First-principles data

compound; space group; system; theory; result
Al5 Co2 Ti1; I4/mmm; neutral interstitial C atom (C_i), 32-atom simulation cell; r²SCAN; density of states within about 0.4 eV of the Fermi level 0.378 states/eV per atom
Sb3 Sc2 Y3; P6_3/mcm; La-on-Y substitution (La_Y), 16.7% La substitution; HSE03; density of states within about 0.4 eV of the Fermi level 0.698 states/eV per atom
C6 Ge5 Si3; Cm; Al-on-Si substitution (Al_Si) (site 3 of 3), site fraction 1/9; PBEsol; density of states within about 0.4 eV of the Fermi level 0.154 states/eV per atom
Sb2 V1 Zr6; P-62m; -; OFR2; density of states within about 0.4 eV of the Fermi level 0.864 states/eV per atom
Al2 C1 O1 Sc6; Fm-3m; Zn-on-Al substitution (Zn_Al), site fraction 1/8; r²SCAN+D3(BJ)+SOC; density of states within about 0.4 eV of the Fermi level 0.418 states/eV per atom
Sc2PdCuAl4; Amm2; Zr substituting for Sc (next to 10 Al and 3 Cu), 1 in 8; HSEsol; density of states within about 0.4 eV of the Fermi level 0.253 states/eV per atom
Ir1 Nb6 W1; Amm2; Sn-on-Nb substitution (Sn_Nb) (site 1 of 4), site fraction 1/24; OFR2; density of states within about 0.4 eV of the Fermi level 0.683 states/eV per atom
alpha-Co2Si; -; Ru-on-Co substitution (Ru_Co) (site 2 of 2), site fraction 1/16; PBEsol; "density of states within about 0.4 eV of the Fermi level 0.996 states/eV per atom; spin polarisation near the Fermi level -3.05 %; net spin moment of the cell 2.362 μB; largest spin moment on one atom 0.259 μB"
Ga3 Pt1 Y3; P-1; Zn-on-Ga substitution (Zn_Ga) (next to 1 Ga and 3 Pt), site fraction 1/12; r²SCAN+SOC; density of states within about 0.4 eV of the Fermi level 0.598 states/eV per atom
Zr3MoRu2Si3; Cm; neutral Si vacancy (next to 1 Mo, 2 Ru and 6 Zr), 27-atom cell; PBEsol; density of states within about 0.4 eV of the Fermi level 0.564 states/eV per atom
Ge2 Hf1 Ta2 Zr1; I4mm; -; r²SCAN+SOC; density of states within about 0.4 eV of the Fermi level 0.450 states/eV per atom
Hf2 Te6 Ti1; P-31m; -; r²SCAN-L; density of states within about 0.4 eV of the Fermi level 0.422 states/eV per atom
Ba1 Ga1 Sb3 Sn1; P2_1/m; -; r²SCAN; density of states within about 0.4 eV of the Fermi level 0.202 states/eV per atom
N2 Ti1 W1; P3m1; neutral Ti-on-W antisite (Ti_W) (site 1 of 2), 32-atom simulation cell; rev-vdW-DF2; density of states within about 0.4 eV of the Fermi level 0.549 states/eV per atom
PtPd3Bi8; R-3; -; MS-PBEl; density of states within about 0.4 eV of the Fermi level 0.453 states/eV per atom
hexagonal HfB2; -; -; LDA; density of states within about 0.4 eV of the Fermi level 0.096 states/eV per atom